r²SCAN+rVV10 run on C11H8N2OPbS (P-1) finished: nitrogen 2p occupation number per atom = 3.6, nitrogen 2p band centre (filled states only, valence band top at zero) = -4.23 eV, hydrogen 1s occupation number per atom = 0.7, hydrogen 1s band centre (filled states only, valence band top at zero) = -6.00 eV, lead 6s occupation number per atom = 1.9, lead 6s band centre (filled states only, valence band top at zero) = -6.29 eV
r2SCAN meta-GGA run on Co2CrGe (P4/mmm) finished: germanium 4p occupation number per atom = 3.0, barycentre of the filled part of the Ge 4p band referenced to the Fermi energy = -4.62 eV
r2SCAN meta-GGA run on Mg2RuSi (P63/mmc) finished: ruthenium 4d occupation number per atom = 7.9, barycentre of the filled part of the Ru 4d band referenced to the Fermi energy = -2.20 eV, silicon 3p occupation number per atom = 3.3, barycentre of the filled part of the Si 3p band referenced to the Fermi energy = -3.39 eV
r2SCAN meta-GGA run on Ca2RhN2 (I4/mmm) finished: rhodium 4d occupation number per atom = 7.8, barycentre of the filled part of the Rh 4d band referenced to the Fermi energy = -2.91 eV, nitrogen 2p occupation number per atom = 4.4, barycentre of the filled part of the N 2p band referenced to the Fermi energy = -2.99 eV
r2SCAN meta-GGA run on Rb2KNbOF5 (I4mm) finished: oxygen 2p occupation number per atom = 4.8, oxygen 2p band centre (filled states only, valence band top at zero) = -4.73 eV, fluorine 2p occupation number per atom = 5.7, fluorine 2p band centre (filled states only, valence band top at zero) = -6.52 eV
r2SCAN meta-GGA run on Zr4Zn3 (I4/mmm) finished: zirconium 4d occupation number per atom = 3.3, barycentre of the filled part of the Zr 4d band referenced to the Fermi energy = -1.54 eV, zinc 3d occupation number per atom = 9.9, barycentre of the filled part of the Zn 3d band referenced to the Fermi energy = -7.42 eV
r2SCAN meta-GGA run on Y2Ir2Al3 (C2/m) finished: yttrium 4d occupation number per atom = 2.0, barycentre of the filled part of the Y 4d band referenced to the Fermi energy = -2.57 eV, iridium 5d occupation number per atom = 8.2, barycentre of the filled part of the Ir 5d band referenced to the Fermi energy = -3.01 eV, aluminum 3p occupation number per atom = 2.2, barycentre of the filled part of the Al 3p band referenced to the Fermi energy = -3.32 eV
r2SCAN meta-GGA run on Tl3Zn2PdF9 (P-3m1) finished: thallium 6s occupation number per atom = 1.9, thallium 6s band centre (filled states only, valence band top at zero) = -2.31 eV, thallium 6p occupation number per atom = 0.5, thallium 6p band centre (filled states only, valence band top at zero) = -3.81 eV, zinc 3d occupation number per atom = 9.9, zinc 3d band centre (filled states only, valence band top at zero) = -4.24 eV